{"compound": "TaMoN on InGaP2(001)", "method": "r2SCAN meta-GGA", "γ_int [J m-2]": 0.32}
{"compound": "VPd3 contact to 3C-SiC(110)", "method": "r2SCAN meta-GGA", "γ_int [J m-2]": 1.45}
{"compound": "HfNi2Ga contact to SiGe(001)", "method": "r2SCAN meta-GGA", "γ_int [J m-2]": 0.55}
{"compound": "TaIr3 on AlN(0001)", "method": "r2SCAN meta-GGA", "γ_int [J m-2]": 2.70}
{"compound": "RhO2 on InAlP2(110)", "method": "r2SCAN meta-GGA", "γ_int [J m-2]": -4.92}
{"compound": "Mo3Ge on GaAs(001)", "method": "r2SCAN meta-GGA", "γ_int [J m-2]": 1.14}
{"compound": "NiAs contact to ZnO(10-10)", "method": "r2SCAN meta-GGA", "γ_int [J m-2]": 1.25}
{"compound": "YH2 on GaAs(001)", "method": "r2SCAN meta-GGA", "γ_int [J m-2]": 0.03}
{"compound": "Mo2B contact to ZnO(10-10)", "method": "r2SCAN meta-GGA", "γ_int [J m-2]": 1.87}
{"compound": "IrGe contact to AlN(10-10)", "method": "r2SCAN meta-GGA", "γ_int [J m-2]": 2.17}
{"compound": "MoNi4 contact to β-Ga2O3(001)", "method": "r2SCAN meta-GGA", "γ_int [J m-2]": 2.21}
{"compound": "YC2 contact to diamond(111)", "method": "r2SCAN meta-GGA", "γ_int [J m-2]": 3.07}